Calculated properties

1. CH₂CHC_ads → CHCHC_ads + H_ads on silicon-terminated tetragonal MoSi₂(112): harmonic transition-state theory on RPBE//rev-vdW-DF2 log10(k1/s⁻¹), forward step, T = 200 °C -1.2, log10(k1/s⁻¹), forward step, T = 300 °C 1.3, log10(k1/s⁻¹), forward step, T = 400 °C 3.1, 300 °C reverse rate constant per site at unit coverages, log10(k/s⁻¹) 0.6
2. gaseous YH(vinyl)2, name: hydridodivinylyttrium: PBE0-D3(BJ)//ωB97X-D3(BJ) (remark: not checked against measurements) vertical IE 8.54 eV, adiabatic ionisation potential (AIP) for forming the rearranged cation 5.22 eV, electron affinity (vertical) 0.35 eV, electron affinity E(optimized neutral) − E(optimized anion) 0.57 eV, vertical photodetachment energy of the anion 0.74 eV
3. the gas-phase dissociation ScCl3(CO)⁻ → ScCl3⁻ + CO: ωB97M-V//ωB97X-D3(BJ) (remark: not checked against measurements) dissociation energy at 0 K 0.64 eV
4. product complex of the gas-phase reaction Si(CH3)3(N(CH3)2) + HOSiH2OSiH2OH → Si(CH3)3(OSiH2OSiH2OH) + HN(CH3)2, singlet; second reactant: a molecular model of a pair of neighbouring silanols; surface modeled: silica: ωB97M-V//ωB97X-D3(BJ) (remark: not checked against measurements) H(298 K) − ΣH(free reactants, 298 K) -123.1 kJ/mol
5. disilicon dinitride oxide in Cmc2₁, B dopant on a N site: G₀W₀@r2SCAN + r2SCAN relaxation energies (remark: an unsure finite-size correction; a charge may not be stable; the host's gap may be too narrow; not converged with the cell's size; not checked against measurements) (3+/2+) thermodynamic transition level above the valence band edge 0.84 eV
6. zinc-blende SiGe in F-43m, B on Ge's site next to interstitial O, an ordered alloy, charge -1, atom: B with 1 O at 1.41 Å and 3 Si at 2.09 Å, part of the defect: PBEsol ΔSCF on r2SCAN geometries (remark: such values missed their lab check, which had only other elements; one k-point can split like atoms by about 0.3 eV) B 1s core-level binding energy shift relative to substitutional B on the Ge site in charge state -1 0.74 eV
7. ScF₃(100) surface at a six-coordinate site, reaction Sc* + 3 F* + 2 SiI4(g) → Sc vacancy + ScFI2(g) + 2 SiFI3(g) at a top Sc atom (originally bonded to 6 F), 1.62 nm² cell: HSE06-D3(BJ)//r2SCAN+rVV10 (remark: r2SCAN+rVV10 missed its lab check on which materials etch; includes a rearrangement of the surface; the vacancy's form may be peculiar to r2SCAN+rVV10) ΔE_rxn per atom removed (overall reaction) 4.54 eV
8. 2H-molybdenum disulphide in P6₃/mmc, Ce dopant on a Mo site, with the pure elements as reservoirs: HSE06 (remark: a hybrid suits this metal reservoir poorly; not checked against measurements) E_form (EF at midgap) 0.06 eV, lowest-formation-energy charge state at midgap -2 e, E_form at the VBM (q = -1) 0.79 eV, E_form at the VBM (q = -2) 1.51 eV